[PBEsol+DMFT] tetragonal iron hemiboride: highest long-lived on-site d-electron moment in the paramagnetic (PM) phase = 1.049 Bohr magnetons, max. instantaneous d moment = 2.019 Bohr magnetons, quasiparticle mass enhancement 1/Z = 2.430
[HSE06] Au3Ga2 (P-3m1, trigonal): heat of formation = -0.14 eV per atom